Simulation summary

In experiments on Au (Fm-3m), the shear modulus is 28.5 GPa (fcc), the Young's modulus is 82.7 GPa (wrought), the C11 is 186 GPa (fcc, single crystal, 298 K) and the C12 is 161 GPa (single crystal, 298 K). GGA-PBE gives Au a density of states within about 0.2 eV of the Fermi level of 0.283 states/eV per atom, a mean Fermi velocity of 13.66 10⁵ m/s, a shear modulus (Hill average) of 33.87 GPa, a Young's modulus (Hill average) of 95.19 GPa, an elastic constant C11 of 187.7 GPa and an elastic constant C12 of 157.1 GPa.
GGA-PBE predicts that WMoN2 (Imm2) (+1% uniaxial strain along [100]) has a density of states within about 0.2 eV of the Fermi level of 0.539 states/eV per atom, a mean Fermi velocity of 5.705 10⁵ m/s, an energy relative to the unstrained cell of 1.610 meV/atom and a uniaxial stress, positive in tension of 5.119 GPa.
GGA-PBEsol predicts that MgAgSb (F-43m) has a density of states within about 0.2 eV of the Fermi level of 0.163 states/eV per atom and a mean Fermi velocity of 7.231 10⁵ m/s.
GGA-PBEsol gives CuO (P42/mmc) a density of states within about 0.2 eV of the Fermi level of 0.546 states/eV per atom and a mean Fermi velocity of 3.062 10⁵ m/s.
GGA-PBEsol gives AsIn3NP (P3m1, no. 156) (uniaxial [0001] strain of -1.5%) a density of states within about 0.2 eV of the Fermi level of 0.122 states/eV per atom.
GGA-PBE predicts that GeTa2C2Sn (P3m1) (-1% biaxial strain in the (0001) plane) has a density of states within about 0.2 eV of the Fermi level of 0.490 states/eV per atom, an energy relative to the unstrained cell of 2.309 meV/atom and a mean in-plane stress, positive in tension of -2.280 GPa.
r²SCAN gives an ultrathin sheet of ReS4W a density of states within about 0.2 eV of the Fermi level of 0.515 states/eV per atom.
LDA predicts that Ni2AuSn (P4/mmm) (+1.2% biaxial strain in the (001) plane) has a density of states within about 0.2 eV of the Fermi level of 0.493 states/eV per atom, a mean Fermi velocity of 4.321 10⁵ m/s, an energy relative to the unstrained cell of 1.444 meV/atom and a mean in-plane stress, positive in tension of 1.248 GPa.
r²SCAN predicts that Si2Zr (Cmcm, no. 63) (+1% equibiaxial strain in (001)) has a density of states within about 0.2 eV of the Fermi level of 0.215 states/eV per atom.
GGA-PBE gives C3NTi4 (R-3m, no. 166) a density of states within about 0.2 eV of the Fermi level of 0.207 states/eV per atom.
LDA predicts that Al5In2 (C2/m, no. 12) (-1% equibiaxial strain in (100)) has a density of states within about 0.2 eV of the Fermi level of 0.409 states/eV per atom, an energy relative to the unstrained cell of 0.819 meV/atom and a mean in-plane stress, positive in tension of -0.696 GPa.
r²SCAN gives Ge2Hf3 (P4/mbm, no. 127) (-1% equibiaxial strain in (110)) a density of states within about 0.2 eV of the Fermi level of 0.599 states/eV per atom, an energy relative to the unstrained cell of 3.071 meV/atom and a mean in-plane stress, positive in tension of -2.709 GPa.
TPSS predicts that SiTi (Cmmm, no. 65) (uniaxially strained by +1.6% along [001], zero transverse strain) has a density of states within about 0.2 eV of the Fermi level of 0.557 states/eV per atom.
LDA predicts that Ge2Sb2O5 (P-3m1) has a density of states within about 0.2 eV of the Fermi level of 0.096 states/eV per atom.
GGA-PBEsol gives PdPt4Ni3 (P4mm) a density of states within about 0.2 eV of the Fermi level of 1.500 states/eV per atom, a spin polarisation near the Fermi level of -40.65 % and a largest spin moment on one atom of 0.785 μB.
MS2 predicts that Co2Si2Zr (I4/mmm, no. 139) has a density of states within about 0.2 eV of the Fermi level of 0.395 states/eV per atom.